Formula; Symmetry; Case; Method; Remark; Result
ordered Sn₀.₂₅Ge₀.₇₅S₀.₅Se₀.₅; R3m; -; HSE06; -; atomic volume 23 Å^3/atom
YScAu2Ge2; P3m1; -; PBEsol; without LO-TO splitting; highest phonon wavenumber at q = 0 (without LO–TO splitting) 234 cm^-1
LaSc2Ga2N5; R-3m; -; r2SCAN; -; directional harmonic mean hole mass ⟨1/m_h*⟩⁻¹ 0.752 m₀
ordered Hf₀.₅Ti₀.₅RhAs; P4̄m2; -; SOGGA11; -; atomic volume 18 Å^3/atom
BaPtAlSn₂; Imm2; -; MACE-MPA-0 (machine-learned potential); -; "Hill shear modulus 24.95 GPa; Young's modulus (Voigt–Reuss–Hill average) 64.99 GPa; Hill-averaged Poisson ratio 0.302; v_L (polycrystal) 3.390 km s⁻¹; transverse elastic wave velocity in the polycrystal 1.805 km s⁻¹; elastic-constant Debye temperature T_D 203.0 K"
InYAuAg; F4̄3m; -; r2SCAN; -; "theoretical density 10.08 g/cc; mean nearest-neighbour (NN) spacing 3.008 Å; lattice constant a 6.946 Å; ⟨d⟩ from the In site to its 8 NNs 3.008 Å"
Ba₄AuZn; P4/mmm; using the Ba₄CuZn cell parameters; HSE06; -; density of electronic states g(E) within roughly 0.2 eV on either side of the Fermi level 0.927 states/eV per atom
AgGaC₄P₂N₂; Cmm2; -; DD-PBE0; -; computed E_gap 5.9 eV
wurtzite-kesterite Ag₂ZnSnS₄; -; -; BEEF-vdW; -; atomic volume 24 Å^3/atom
LaTlSe₂; P6₃/mmc; -; SCAN; -; computed E_gap 2.0 eV
KAlSbH; R3m; +1% equibiaxial strain in (0001); M06-2X; -; computed minimum direct band gap 4.424 eV
HgZn₂SeTe₂; Imm2; -; PET-MAD-S 1.6+D3(BJ) (machine-learned potential); -; heat of formation -0.5 eV atom⁻¹